First-principles data

| Crystal | Space group | Case | Functional | Remark | Result |
|---|---|---|---|---|---|
| baddeleyite-type titanium dioxide | - | point defect Hᵢ | r2SCAN with HSE06 band edges | further charges may be stable | (+/0) charge transition level above the VBM 3.44 eV; (+/0) charge transition level below the CBM 0.40 eV |
| SrCrO4 | I41/a | P on Cr's site, in the growth that favours it most | r2SCAN with HSE06 band edges | further charges may be stable | formation energy at the VBM for charge state 0 1.31 eV; formation energy at the VBM for charge state -1 3.26 eV |
| tetragonal In₂TeSe₂ | I4₁md, no. 109 | point defect N_Se | HSE06 | - | (0/−) charge transition level above the VBM 0.92 eV; (0/−) charge transition level below the CBM 1.28 eV |
| trigonal In₃SCl₇ | P3m1, no. 156 | - | r2SCAN+rVV10 | - | E_form -1.3 eV per atom |
| rutile SnO2 | P42/mnm | vacancy of O next to a vacancy of O | HSE06 | - | net spin magnetic moment m_s at defect charge +2 0 μB |
| Ba12Pd5Pt | C2/m | (001) surface, ending in 3 Ba over Pd2Pt and, on the other side, ending in 3 Ba over 3 Pd | r2SCAN+rVV10 | - | average surface energy of the two slab faces 0.28 J m⁻²; cleavage energy 34.9 meV Å⁻²; average isotropic surface stress (positive = tensile) -0.1 N/m |
| orthorhombic Au₂(SeO₃)₂(SeO₄) | Cmc2₁, no. 36 | point defect Sr_Au | HSE06 | further charges may be stable | (0/−) charge transition level above the VBM 1.28 eV; (0/−) charge transition level below the CBM 1.38 eV |
| D1a WNi₄ | - | point defect V_Ni (q = 0), Ni-rich | r2SCAN | - | unrelaxed defect formation energy 1.96 eV; ΔM_net 0.0 μB |
| monoclinic Sr₂SnVO₆ | P2₁/c, no. 14 | (111) face, terminated by O (out of 4 O) over 3 O (out of 4 O) and O, from the bulk band edges | HSE06 | - | EA 3.5 eV |
| CaPtAs | I41md | (116) surface, ending in As over Ca and, on the other side, ending in Pt over Ca | r2SCAN | - | average surface energy of the two slab faces 0.85 J m⁻²; average isotropic surface stress (positive = tensile) 0.4 N/m |
| Ag2InAlSe4 | I-4 | (102) surface, ending in Se over Ag2InAlSe2, from the bulk band edges | HSE06 | - | ionization potential 6.2 eV |
| chekhovichite (Bi₂Te₂O₅(TeO₃)₂) | - | - | r2SCAN | - | theoretical smallest same-k valence-to-conduction gap with SOC 3.05 eV |
| orthorhombic CsAsSe₂ | Pbca, no. 61 | point defect As_Se, site 8c at 0.02 0.63 0.72 | r2SCAN+rVV10 with HSE06 band edges | - | PL band width W(300 K) for electron capture by the 0 state 0.31 eV |
| orthorhombic Ca₄MgS₅ | Immm, no. 71 | (011) face, terminated by a half-occupied layer of Mg over S, from the bulk band edges | HSE06 | - | ionization potential 5.8 eV |
| cubic LaY₃O₆ | Ia-3, no. 206 | point defect V_O (q = 0), O-rich | r2SCAN | - | ΔE_f 6.9 eV |
| tetragonal Zn₃BeTe₄ | I-42m, no. 121 | point defect N_Te, in the growth that favours it most | r2SCAN+rVV10 with HSE06 band edges | - | formation energy at the VBM for charge state 0 3.97 eV; formation energy at the VBM for charge state -1 4.04 eV |
| LaRh2Ge2 | I4/mmm | Ge migration by the interstitial mechanism, path: the easiest that leads in all three directions | r2SCAN on a learned potential's paths | - | migration barrier E_m for 3D percolation 0.79 eV |
| MgFe2O4 | Cmcm | (100) surface, ending in MgFe2O4 over MgFe2O4 | r2SCAN+U | - | magnetic moment within the atomic spheres of the uppermost Fe atoms 3.65 μB |
| monoclinic Y₃ONS₂ | C2/m, no. 12 | point defect S_O | r2SCAN with HSE06 band edges | - | number of unpaired electrons per defect of charge +1 1; number of unpaired electrons per defect of charge 0 0.00 |
| In7AlAs8 | F-43m | Sn on In's site, site 4a at 0 0 0, in the growth that favours it most | r2SCAN+rVV10 with HSE06 band edges | - | formation energy at the VBM for charge state +1 -0.60 eV; formation energy at the VBM for charge state 0 0.09 eV |
| monoclinic C₅H₆AgNO₃ | P2₁/c, no. 14 | - | HSE06 | - | theoretical monolayer energy gap 4.57 eV |
| diamond cubic silicon | Fd-3m, no. 227 | point defect W_Si, in the growth that favours it most | r2SCAN with HSE06 band edges | further charges may be stable | formation energy at the VBM for charge state +2 5.16 eV; formation energy at the VBM for charge state +1 4.84 eV; formation energy at the VBM for charge state 0 4.54 eV; formation energy at the VBM for charge state -1 5.72 eV; formation energy at the VBM for charge state -2 7.24 eV |
| orthorhombic LaNi | Cmcm, no. 63 | (001) face, terminated by LaNi over LaNi | r2SCAN | - | directionally averaged tensile surface stress 0.8 N/m |
| orthorhombic CdGeAsP | I2₁2₁2₁, no. 24 | (001) face, terminated by a half-occupied layer of As over CdGe | r2SCAN | - | directionally averaged tensile surface stress 1.3 N/m |
| CuAu-ordered copper indium sulfide | - | Cu vacancy diffusion, ion charge: 1, path: the easiest | HSE06 on a learned potential's paths | - | E_m 1.20 eV |
| monoclinic InGaZnO₄ (IGZO) | P2/m, no. 10 | Zn_Ga-V_In, an ordered alloy | PBE0 | Zn_Ga–v_In(-4) can rearrange into a lower defect; Zn_Ga–v_In(-4) may not be converged; Zn_Ga–v_In can rearrange into a lower defect | (3−/4−) charge transition level above the VBM 2.34 eV |
| orthorhombic BeGeN₂ | Pna2₁, no. 33 | point defect Cr_Ge | HSE06 | - | (2+/+) charge transition level above the VBM 0.03 eV; (2+/+) charge transition level below the CBM 5.00 eV; (+/0) charge transition level above the VBM 0.73 eV; (+/0) charge transition level below the CBM 4.30 eV; (0/−) charge transition level above the VBM 3.06 eV; (0/−) charge transition level below the CBM 1.96 eV |
| Hf3GeO8 | P-43m | Hf vacancy, in the growth that favours it most | r2SCAN with HSE06 band edges | - | formation energy for E_F in the middle of the band gap 1.89 eV |
| orthorhombic SrS₃ (strontium trisulfide) | Aea2, no. 41 | (011) face, terminated by S over 2 S and, on the other side, terminated by Sr over 2 S | r2SCAN+rVV10 | - | average surface energy of the two slab faces 0.71 J m⁻²; average isotropic surface stress (positive = tensile) 0.6 N/m |
| scheelite-type SrMoO4 | I41/a | Li on Sr's site | r2SCAN with HSE06 band edges | - | number of unpaired electrons per defect of charge +1 0.00; number of unpaired electrons per defect of charge 0 1; number of unpaired electrons per defect of charge -1 0.00 |
| β-silicon nitride | - | C_N-C_Si | HSE06 | - | net spin magnetic moment m_s at defect charge +3 0 μB; net spin magnetic moment m_s at defect charge +2 1 μB; net spin magnetic moment m_s at defect charge +1 0 μB; net spin magnetic moment m_s at defect charge 0 1 μB; net spin magnetic moment m_s at defect charge -1 0 μB; net spin magnetic moment m_s at defect charge -3 0 μB |
| Fe3AlC | R-3m | (01-12) surface, ending in half a plane of Fe over FeAlC | r2SCAN | - | magnetic moment within the atomic spheres of the uppermost Fe atoms 2.63 μB |